Simulation summary

crystal	symmetry	case	functional	remark	result
MeOH adsorbed on bare α-Al2O3(1-102)	-	coverage 0.82 per nm², intact	r²SCAN+rVV10	-	d_min(O_ads-Al_surf) 1.91 angstrom; shortest hydrogen bond (O-H···O), adsorbate H to acceptor 1.57 angstrom; largest change in O–H bond distance upon adsorption 0.070 angstrom; largest change in C–O bond distance upon adsorption 0.021 angstrom; largest change in C–H bond distance upon adsorption -0.007 angstrom
pristine ruthenium (0001) substrate	-	O atom (bonded to C and Ru, and to Ru of the surface; O-C 1.29 Å, O-Ru 2.12 Å, O-surface Ru 2.30 Å; one of 2 alike) of intact adsorbed Ru(acac)3, coverage = 0.63/nm2	RPBE ΔSCF on r²SCAN+rVV10 geometries	not checked against measurements; partly dissociated, with a bond stretched by over 18%	shift in O 1s core ionisation energy (binding energy plus adsorbate-free surface work function) relative to oxygen attached to 2 H in H₂O gas -3.13 eV
amorphous Ga-Zn mixed oxide with a molar Ga-to-Zn ratio of 2:1	-	O atom (neighbours Ga at 1.87 Å (which has 5 O), Ga at 1.92 Å (3 O), Zn at 1.93 Å (4 O); 3.07 Å from the defect) at an O vacancy (charge 0; the missing O was bonded to 3 Ga; nearest metals Ga at 1.6 Å, Ga at 1.7 Å, Ga at 2.4 Å, Ga at 2.8 Å and Zn at 3.1 Å), convolved with a 1 eV broadening function, energies calibrated on the observed peak of ZnO	r²SCAN with a full core hole	not checked against measurements; a learned potential made the glass; includes a lasting rearrangement of the glass	O K-edge absorption intensity at the top of peak 1 of 3 (as a cross section) 0.83 Mb; O K-edge XAS intensity at the top of peak 2 of 3 (as a cross section) 1.03 Mb; σ_abs at the 3rd of 3 O K-edge peaks 0.62 Mb
alpha-cristobalite SiO₂ (101) surface carrying 4.9 × 10¹⁴ single silanols/cm²	-	band of the skeletal bend at O bonded to C and Ru (mixed with the skeletal bend at Ru bonded to four O; one mode per cell) at the reacting site after the step O-Ru(C5H5)* + HCOOH → O-Ru(O2CH)* + CpH (earlier: RuCp2 binds at O-H and loses Cp as CpH), slab model with a cell area of 1.6 nm²	r²SCAN+rVV10	such values missed their lab check in r2SCAN+rVV10; the product may have lower forms	band position (harmonic approximation) 802 1/cm; harmonic freq. (deuterated, H → D) 793 1/cm
cubic SrTiO₃ (Pm-3m) containing 2.1×10²¹ cm⁻³ substitutional F on O sites (4.17% site fraction)	-	periodic charge-neutral doping, pristine r2SCAN lattice constants, SOC not included	TASK on r²SCAN geometries	the same calculation in HSE06 missed its lab check; forms that distort the whole host were lower	Fermi level relative to the valence band maximum 3.157 eV; electron optical mass 0.898 m_0; ħω_p 1.79 eV
Co_3 cluster on the buckled-dimer p(2×2) reconstruction of clean Si₀.₅Ge₀.₅(100)	-	lowest-energy structure found, surface reactions included	rev-vdW-DF2	the same calculation in r2SCAN+rVV10 missed its lab check; an atom lies within the surface; it reacts with the surface, and a lower structure may well be missing	E_b/n relative to isolated adatoms (positive = attractive) -0.02 eV; energy per atom relative to the bulk metal 0.63 eV; binding energy per atom relative to free atoms (positive = bound) 4.54 eV
InGaZnO₄ (IGZO)	P2/m, No. 10	defect pair of a W-on-In substitution and the Zn vacancy (W_In–V_Zn), Ga and Zn ordered in rows, charge 0, spin 1/2, on the In site with 6 O at a mean 2.19 Å, about C1 symmetry, nucleus: In with 6 O at 2.15 to 2.22 Å, 3.32 Å from the atom with the most spin	r²SCAN on HSE06 geometries	sensitive to the k-mesh	C_Q(¹¹⁵In) 157 MHz; N↑ − N↓ in the atom's Voronoi cell 0.009 electrons
intermediate of the gas-phase protolysis Ir(hfac)(CO)2 + N2H4 → Ir(NH2NH)(CO)2 + Hhfac	-	singlet, whose only reacting bonds are the old H-N and the new Ir-N; Hhfac: hexafluoroacetylacetone (enol), hfac: hexafluoroacetylacetonate	ωB97X-D3(BJ)	-	length of the Ir–O bond that is cleaved in the reaction 3.91 angstrom; Mayer bond order (MBO) of the Ir–O bond cleaved during the reaction 0.00; length of the H–N bond that is cleaved in the reaction 1.07 angstrom; Mayer bond order (MBO) of the H–N bond cleaved during the reaction 0.84; separation of the iridium and nitrogen atoms between which the reaction forms a bond 2.07 angstrom; Mayer bond order of the new Ir–N bond made by the reaction 1.09